Compound & Symmetry & Case & Functional & Remark & Result \\
\hline
PtAl & P2$_{1}$3 & free-standing [100] nanowire (d = 0.48 nm), Al$_{3}$Pt$_{3}$ per period, 6 atoms in total & PBEsol on rescaled r2SCAN geometries & this method missed its lab check on elements' work functions; partly reconstructed from the ideal cut & work function 4.53 eV \\
4H-SiC & - & chromium in an interstitial position & HSE & a lower state may be missing; this method missed its lab check & highest stable charge 3 e; lowest stable charge 0.00 e \\